Simulation summary

According to r2SCAN+rVV10, Nb<sub>2</sub>MoSe<sub>6</sub> (space group #12) has an imaginary part of the dielectric constant due to interband transitions at 0.5 eV of 27, an imaginary part of the dielectric constant due to interband transitions at 0.75 eV of 13, an imaginary part of the dielectric constant due to interband transitions at 1 eV of 8.1, an imaginary part of the dielectric constant due to interband transitions at 1.25 eV of 6.1, an imaginary part of the dielectric constant due to interband transitions at 1.5 eV of 6.3 and an imaginary part of the dielectric constant due to interband transitions at 2 eV of 12.